{"formula": "PbGe2Br6", "sg": "C2/m", "xc": "rSCAN", "calculated VBM–CBM gap [eV]": 2.49}
{"formula": "MnBa2B2O6", "sg": "C2/m", "case": "no spin", "xc": "SCAN", "remark": "doubtful: it includes the strain energy of another functional's geometry", "energy difference ΔE with respect to the ferromagnetically initialised state [meV per Mn atom]": 2997}